Mg3ZnIn in C2/m, neutral Mg vacancy (next to 3 In, 7 Mg and 3 Zn), 30-atom cell, from the pure elements
functional: r2SCAN+SOC
remark: doubtful: it includes the strain energy of another functional's geometry
formation energy: 0.7 eV

V-Mn-Al compound VMnAl$_{2}$ in F$\bar{4}$3m, (1 1 0) face, film 12.4 angstroms in thickness
functional: r2SCAN+rVV10
remark: doubtful
surface energy: 1.4 J/m2

LaY$_{3}$HfZr$_{3}$O$_{14}$ in R$\bar{3}$m
functional: GGA-PBEsol
formation energy: -3.6 eV/atom

Ag2CO3 in P21/m, Ir substituting for Ag, 25% Ir
functional: r²SCAN
mean distance from the doped site to its 3 nearest neighbours: 2.073 Å
change in volume per atom: -5.727 %

Ti-Pd-Ni-Ga compound TiPdNiGa in F$\bar{4}$3m, (1 1 0) face, film 8.5 angstroms in thickness
functional: GGA-PBEsol
calculated band gap: 0.0 eV

Ti2Se3 in P21/m, (010) surface, 8.8 Å film
functional: r2SCAN+D3(BJ)
surface energy: 1.0 J/m2

scandium manganese silicide (ScMnSi) in P4/nmm, (1 0 0) face, film 5.6 angstroms in thickness
functional: HSE
density of states within about 0.2 eV of the Fermi level: 0.326 states/eV per atom
spin polarisation near the Fermi level: -23.02 %
largest spin moment on one atom: 3.692 μB

Sr3PtGa3Ge2 in P31m, neutral Pt-on-Ga antisite, 27-atom cell, from the pure elements
functional: GGA-PBEsol
formation energy: -0.1 eV

La2TiIr4P3 in P-4m2
functional: GGA-PBEsol
density of states within about 0.4 eV of the Fermi level: 0.542 states/eV per atom

Y-Cu-In compound YCuIn$_{5}$ in P4/mmm, neutral Y self-interstitial, 28-atom simulation cell, with respect to the elemental phases
functional: r2SCAN+D3(BJ)-ATM
formation energy: -0.7 eV

Sr$_{2}$CN$_{2}$F$_{2}$ in P$\bar{3}$m1, O on the F site, 1 out of 8
functional: r²SCAN
lattice constant a: 4.033 Å
lattice constant c: 8.434 Å
mean distance from the doped site to its 10 nearest neighbours: 2.813 Å
change in volume per atom: 0.997 %

BaSrPdAg in C2
functional: HISS
volume: 32 Å³/atom

HfSTe in P2/m, ultrathin sheet, 4-layer stack
functional: r2SCAN+rVV10
cleavage energy: 0.3 J/m2

Ti-Ag-Al compound TiAgAl$_{5}$ in Cm
functional: v2-sregTM
density of states within about 0.4 eV of the Fermi level: 0.473 states/eV per atom

HfCo6Zn5, (010) film, about 12 Å thick ({110} on the underlying cubic axes), with Li for the outermost Zn
functional: HSE
remark: doubtful
magnetic moment: 0.8 μB/atom

silver copper tin selenide (AgCu$_{2}$SnSe$_{4}$) in I$\bar{4}$2m, neutral Se vacancy defect, 32-atom supercell
functional: r²SCAN
mean outward shift of the defect site's first shell of neighbours: 0.345 Å
largest shift of a host atom: 0.681 Å